Q: What does RPBE give for Σ3 (112)[1-10] symmetric tilt grain-boundary diffusion of the substitutional Zn–vacancy pair, vacancy on Ru sites, in CsCl-type RuAl (remark: not checked against measurements)?
A: The energy of the defect at the boundary minus that of the same defect in bulk RuAl is -0.65 eV.